Formula & Case & Theory & Remark & Result \\
\hline
the reaction SiHN(C(CH3)(NCH(CH3)2))(CH(CH3)2)* → iPr-amd* + SiH* on Co/Si-terminated CoSi2(110) & iPr-amd: N,N'-diisopropylacetamidinate & r2SCAN+rVV10//rev-vdW-DF2 & the same calculation in rev-vdW-DF2 missed its lab check; the barrier may be too low, as DFT didn't follow the whole path & forward barrier E_a,fwd, referenced to the adsorbed reactant 0.54 eV \\
the reaction Rh(CH3C(O)CHC(CH2)O)(cod)* → Rh(cod)* + CH3C(O)CHC(CH2)O* on Rh(100) & cod: 1,5-cyclooctadiene & r2SCAN+rVV10//rev-vdW-DF2 & the same calculation in rev-vdW-DF2 missed its lab check; a bond is so stretched that an adsorbate may be little more than its pieces; the saddle has no imaginary mode on a rigid slab; the barrier may be too low, as DFT didn't follow the whole path & forward barrier E_a,fwd, referenced to the adsorbed reactant 0.39 eV \\
reaction Ru(cyclo[CCHCHCHCH])* → Ru* + cyclo[CCHCHCHCH]* on Ru/Si-terminated CsCl-type RuSi(110) precovered with 14.4 Si per nm² & supercell area of 0.97 nm² & rev-vdW-DF2 & this method missed its lab check on clean surfaces' barriers; the surface itself rearranges; the layer rearranges into a higher form than its reference, and a lower one may exist; an adsorbed state may be short-lived; only an estimate, as no saddle converged & forward barrier E_a,fwd, referenced to the adsorbed reactant 2.11 eV \\
the reaction Ru(CH3)Cp(CO)2* → Ru(CH2)Cp(CO)2* + H* on Ru(0001) precovered with 7.5 CO per nm² & 1.59 nm² cell & RPBE//rev-vdW-DF2 & the reactant is unbound in this method, so this means little & forward barrier E_a,fwd, referenced to the adsorbed reactant 0.48 eV \\
the reaction Ti(CH3)Cl3* → Ti(CH3)Cl2* + Cl* on N/Ti-terminated TiN(100) & - & r2SCAN+rVV10//rev-vdW-DF2 & the same calculation in rev-vdW-DF2 missed its lab check & forward barrier E_a,fwd, referenced to the adsorbed reactant 1.14 eV; apparent activation barrier, referenced to the gas-phase reactant -2.78 eV \\
AlH2(N(CH3)3)(a) → AlH(N(CH3)3)(a) + H(a) on Ni2Al3 (10-11) with Al termination & - & rev-vdW-DF2 & this method missed its lab check & forward barrier E_a,fwd, referenced to the adsorbed reactant 0.36 eV \\
dissociation of adsorbed HCOOH into adsorbed HCOO and H on Br-precovered Mo(321) (6.3 Br atoms per nm²) & supercell area of 1.11 nm² & rev-vdW-DF2 & this method missed its lab check on clean surfaces' barriers & forward barrier E_a,fwd, referenced to the adsorbed reactant 0.33 eV; activation energy of the reverse reaction from the separately adsorbed products 1.37 eV; ΔE_TS relative to the clean surface (gas-phase reference for both) 0.58 eV \\
the reaction AlH(CH3)2* → AlH(CH3)* + CH3* on Al/Ir-terminated IrAl(110) precovered with 3.9 Al per nm² & 1.02 nm² cell & optB88-vdW//rev-vdW-DF2 & the same calculation in rev-vdW-DF2 missed its lab check on clean surfaces' barriers; it may split as it lands; the saddle is mainly another motion than the bond's breaking & forward barrier E_a,fwd, referenced to the adsorbed reactant 0.75 eV \\
reaction AlH(Cp)* → Al(Cp)* + H* on Al/Ru-terminated RuAl(110) & - & RPBE//rev-vdW-DF2 & an adsorbate's ring lies on the surface, and has nearly left its metal; the top lies below the separated reactants or products & forward barrier E_a,fwd, referenced to the adsorbed reactant 0.04 eV \\
I loss from adsorbed AlI3 to give AlI2* and I* on Al/Sc-terminated Al3Sc(111) with 16.4 atoms/nm² of predeposited Al & supercell area of 1.16 nm² & r2SCAN+rVV10//rev-vdW-DF2 & the same calculation in rev-vdW-DF2 missed its lab check on clean surfaces' barriers; the surface itself rearranges; the layer rearranges into a lower form than its reference; an adsorbed state may be short-lived; counts from the reactant's rearranged layer & forward barrier E_a,fwd, referenced to the adsorbed reactant 0.25 eV \\
the reaction HfCp2Cl* → HfCpCl* + (Cp)* on Hf/N-terminated HfN(100) & - & rev-vdW-DF2 & this method missed its lab check & forward barrier E_a,fwd, referenced to the adsorbed reactant 0.11 eV \\
reaction TaCp(CO)4* → TaCp(CO)3* + CO* on N-terminated ε-TaN(10-11) & - & RPBE//rev-vdW-DF2 & - & forward barrier E_a,fwd, referenced to the adsorbed reactant 0.33 eV; apparent activation barrier, referenced to the gas-phase reactant -0.86 eV \\
elementary step Co(CH3CH(CH2)NC(CH3)NCH(CH3)CH3)* ⟶ Co* + CH3CH(CH2)NC(CH3)NCH(CH3)CH3* on Al/Co-terminated CoAl(110) & - & optB88-vdW//rev-vdW-DF2 & the same calculation in rev-vdW-DF2 missed its lab check; the program warned about an electronic state; the barrier may be far too high, as the path may not begin at the reactant's lowest pose & forward barrier E_a,fwd, referenced to the adsorbed reactant 0.80 eV \\
OC(O)CFO* dissociation into CFO* and CO2* on Ir(100) & - & optB88-vdW//rev-vdW-DF2 & the same calculation in rev-vdW-DF2 missed its lab check & forward barrier E_a,fwd, referenced to the adsorbed reactant 0.77 eV \\
formation of adsorbed 1,5-cyclooctadiene and H* from cyclo[CH2CH2CH2CHCH2CH2CHCH]* on Pt(111) & cod: 1,5-cyclooctadiene & RPBE//rev-vdW-DF2 & - & forward barrier E_a,fwd, referenced to the adsorbed reactant 0.93 eV \\
dissociation of adsorbed CHC into adsorbed CH and C on Si/Ti-terminated C54 TiSi2(131) (a < b < c setting) & - & optB88-vdW//rev-vdW-DF2 & the same calculation in rev-vdW-DF2 missed its lab check & forward barrier E_a,fwd, referenced to the adsorbed reactant 1.34 eV \\
reaction AlH(CH3)2* → Al(CH3)2* + H* on Al-terminated γ-TiAl(110) precovered with 17.5 F per nm² & supercell area of 1.37 nm² & RPBE//rev-vdW-DF2 & the surface itself rearranges; an adsorbed state may be short-lived; it may split as it lands; the layer has a lower arrangement that the search missed; the barrier may be too high, as the path starts above the reactants' lowest state; the layer rearranges into a higher form than its reference, and a lower one may exist; the search may have missed a lower arrangement of the layer; may include a further rebuilding of the surface & forward barrier E_a,fwd, referenced to the adsorbed reactant 1.63 eV \\
I loss from adsorbed SiH2I2 to give SiH2I* and I* on the Co/Si termination of CoSi(100) after preadsorption of 3.4 CO/nm² & supercell area of 1.17 nm² & RPBE//rev-vdW-DF2 & an adsorbed state may be short-lived & forward barrier E_a,fwd, referenced to the adsorbed reactant 0.40 eV \\
reaction Hf(CH3O)(MeCp)2(CH3)* → Hf(CH3O)(MeCp)(CH3)* + (MeCp)* on Si-terminated HfSi(210) (axes b < c < a) & - & optB88-vdW//rev-vdW-DF2 & the same calculation in rev-vdW-DF2 missed its lab check; DFT didn't follow the whole path & forward barrier E_a,fwd, referenced to the adsorbed reactant 0.94 eV; apparent activation barrier, referenced to the gas-phase reactant -1.10 eV \\
the reaction Si3H8* → SiH3SiH2SiH2* + H* on Si-terminated IrSi(011) (axes b < a < c) precovered with 7.6 Si per nm² & 1.57 nm² cell & rev-vdW-DF2 & this method missed its lab check on clean surfaces' barriers & forward barrier E_a,fwd, referenced to the adsorbed reactant 0.45 eV; activation energy of the reverse reaction from the separately adsorbed products 1.44 eV; apparent activation barrier, referenced to the gas-phase reactant -0.15 eV \\
the reaction CH2CCH2* → CH2CCH* + H* on Al/Cu-terminated η2-CuAl(001) (axes b < c < a) & - & RPBE//rev-vdW-DF2 & - & forward barrier E_a,fwd, referenced to the adsorbed reactant 1.78 eV; apparent activation barrier, referenced to the gas-phase reactant 0.17 eV \\
cleavage of SiH2Cl2* into SiHCl2* + H* on a TaSi2(10-12) slab terminated by Si and pre-covered by 3.9 N(CH3)2 per nm² & supercell area of 1.53 nm² & r2SCAN+rVV10//rev-vdW-DF2 & the same calculation in rev-vdW-DF2 missed its lab check on clean surfaces' barriers; an adsorbed state may be short-lived; it may split as it lands; the layer rearranges into a higher form than its reference, and a lower one may exist; getting through the layer probably has a higher barrier & forward barrier E_a,fwd, referenced to the adsorbed reactant 0.23 eV \\
the reaction AlH(CH3)2* → AlH(CH3)* + CH3* on Al-terminated θ-CuAl2(001) precovered with 3.8 (Cp) per nm² & 1.83 nm² cell & optB88-vdW//rev-vdW-DF2 & the same calculation in rev-vdW-DF2 missed its lab check on clean surfaces' barriers; the surface itself rearranges; an adsorbed state may be short-lived; the barrier may be far too high, as the path may not begin at the reactant's lowest pose; the saddle has no imaginary mode on a rigid slab; the layer rearranges into a higher form than its reference, and a lower one may exist; the search may have missed a lower arrangement of the layer & forward barrier E_a,fwd, referenced to the adsorbed reactant 1.28 eV; activation energy of the reverse reaction from the separately adsorbed products 0.20 eV \\
the reaction MoH2Cp2* → MoHCp2* + H* on Si-terminated tetragonal MoSi2(112) precovered with 4.8 CH3 per nm² & 1.65 nm² cell & r2SCAN+rVV10//rev-vdW-DF2 & the same calculation in rev-vdW-DF2 missed its lab check on clean surfaces' barriers; the surface itself rearranges; the layer rearranges into a higher form than its reference, and a lower one may exist & forward barrier E_a,fwd, referenced to the adsorbed reactant 0.77 eV; apparent activation barrier, referenced to the gas-phase reactant 0.27 eV \\
reaction Ni(tmeda)Cl2* → Ni(tmeda)Cl* + Cl* on Al/Ni-terminated NiAl(110) precovered with 5.5 C2H5 per nm² & 1.64 nm² cell, tmeda: tetramethylethylenediamine & RPBE//rev-vdW-DF2 & the layer has a lower arrangement that the search missed; the saddle has no imaginary mode on a rigid slab; the layer rearranges into a higher form than its reference, and a lower one may exist; the search may have missed a lower arrangement of the layer; may be bound too weakly, as this method favours another spin; the reactant is unbound in this method, so this means little & forward barrier E_a,fwd, referenced to the adsorbed reactant 0.17 eV \\
reaction Ni(dmap)2* → Ni(CH3N(CH3)CH2C(CH3)O)(dmap)* + H* on Ni/Si-terminated NiSi(111) precovered with 5.2 Cl per nm² & 1.54 nm² cell, dmap: 1-dimethylamino-2-propoxide & rev-vdW-DF2 & this method missed its lab check on clean surfaces' barriers; the layer rearranges into a higher form than its reference, and a lower one may exist; the search may have missed a lower arrangement of the layer & forward barrier E_a,fwd, referenced to the adsorbed reactant 1.53 eV; apparent activation barrier, referenced to the gas-phase reactant -1.18 eV \\
Ti(CH3)Cl3(a) → Ti(CH2)Cl3(a) + H(a) on Al-terminated Al3Ti(110) predosed to a coverage of 10.0 Cl atoms/nm² & supercell area of 1.4 nm² & optB88-vdW//rev-vdW-DF2 & the same calculation in rev-vdW-DF2 missed its lab check on clean surfaces' barriers; the surface itself rearranges; an adsorbed state may be short-lived; the layer has a lower arrangement that the search missed; the layer rearranges into a higher form than its reference, and a lower one may exist; may include a further rebuilding of the surface; a lower path may have been missed & forward barrier E_a,fwd, referenced to the adsorbed reactant 2.29 eV \\